First-principles data

According to DFT (r2SCAN), Sc2 Si3 in No. 43 has a total magnetic moment per atom of 0.00 μB/atom.
At the DFT (r2SCAN) level, Ni2Pd3 in I4/mmm shows a total magnetic moment per atom of 0.58 μB/atom.
At the r2SCAN+rVV10 level, Hf1 Se1 Te1 in No. 186 shows a total magnetic moment per atom of 0.00 μB/atom.
At the r2SCAN+rVV10 level, La1 S3 Tl3 in No. 11 shows a total magnetic moment per atom of 0.00 μB/atom.
According to DFT (r2SCAN), Sr2Te7O16 in P1 has a total magnetic moment per atom of 0.00 μB/atom.
At the DFT (r2SCAN) level, BaCaZn2O4 in Cm shows a total magnetic moment per atom of 0.00 μB/atom.
At the DFT (r2SCAN) level, Ir1 Re1 in No. 51 shows a total magnetic moment per atom of 0.00 μB/atom.
At the r2SCAN+rVV10 level, Al1 In1 Na2 Sn4 in No. 9 shows a total magnetic moment per atom of 0.00 μB/atom.